Simulation summary

Formula & Space group & Case & Functional & Calculated electronic band gap [eV] \\
\hline
cubic NbRu$_2$Zn & Fm-3m, no. 225 & at 10 GPa & HISS & 0.00 \\